Computed values

| Crystal | Method | Remark | Result |
|---|---|---|---|
| C49-TiSi2/InGaAs2(001) contact | r²SCAN | - | interfacial energy γ 0.44 J/m^2 |
| monoclinic Ag2SiS3(10-1)/trigonal La2O3(0001) interface | r²SCAN+rVV10 with HSE06 band edges | - | VBM of the film relative to the substrate 0.89 eV; CBM of the film relative to the substrate -1.88 eV |
| Im-3m Cr(100) on Pm-3m LaPd3(100) | r²SCAN+rVV10 | - | work of separation per unit area 4.10 J/m^2; shortest interatomic distance across the interface 2.67 Å; contact potential difference -1.03 eV |
| AlAs/MgS0.5Se0.5 on Ge(110) | HSE06 + SOC | this method failed a lab check: barrier for electrons | CBM of the second layer relative to the first layer 0.141 eV |
| cubic Ir(111) on top of orthorhombic Li2PdO2(001) | r²SCAN+rVV10 | this method failed a lab check: work of separation | work of separation per unit area 0.90 J/m^2 |
| W(110) [Pm-3n] on top of tetragonal AuI(001) | r²SCAN+rVV10 | this method failed a lab check: work of separation | work of separation per unit area 2.04 J/m^2 |
| a-SiO2/largely crystalline HfO2 stack with a dipole layer of 75% Y/25% La oxide | r²SCAN | a learned potential made the glass | threshold voltage shift -0.357 V; extra thickness 2.643 Å; formation energy per cation from the crystalline oxide -0.188 eV |
| tetragonal LuVO4(110) covered by tetragonal InBi(001) | r²SCAN+rVV10 with HSE06 band edges | this method failed a lab check: a barrier's change between two metals on one substrate | n-type barrier height 0.50 eV; p-type barrier height 3.92 eV |
| stack of two La2PI2 monolayers | r²SCAN+rVV10 | - | separation energy per unit area 0.214 J/m^2; shear stiffness 8.0 GPa/nm; interlayer gap between outermost atomic planes 3.433 Å |
| Ru(0001) on a B-ended TiB2(0001) (aluminium diboride structure) substrate | r²SCAN+rVV10 | - | interface separation energy 5.39 J/m^2; work of adhesion (capped at twice the metal surface energy) 5.39 J/m^2; contact angle 48 °; vertical distance across the interface 1.92 Å |
| tetragonal HgCdTe2(100) [zincblende (110)] on top of orthorhombic SrHfO3(001) | r²SCAN+rVV10 | - | work of separation per unit area 0.70 J/m^2; shortest interatomic distance across the interface 2.20 Å; interfacial dipole 0.58 eV |
| Cd0.375Mg0.625Se0.8125Te0.1875/ZnTe interface, coherently strained to (001)-oriented ZnTe | HSE06 + SOC | - | CBM of the second layer relative to the first layer 0.736 eV; VBM of the first layer relative to the second layer -1.030 eV; computed bandgap of the first layer 2.283 eV; computed bandgap of the second layer 1.989 eV |